DFT results

Ru substituting for Mo at the coincidence interface of tetragonal MoSi2(110) with Ti-terminated TiN(111), most stable site, one solute atom per 0.71 nm², matched at 4:9 surface cells, rotated by 0.1°, TiN strained by 0.9% and 0.6% | r2SCAN (remark: an idealized interface, with no sites tried inside the TiN) | shortest Ru-Si distance from the solute 2.42 Å | shortest Ru-Ti distance from the solute 2.56 Å | shortest Ru-Mo distance from the solute 3.04 Å | Bader charge of the Ru solute -1.07 e | Hirshfeld magnetic moment of the Ru solute 0.00 μB | Voronoi volume of the Ru solute 13.4 Å³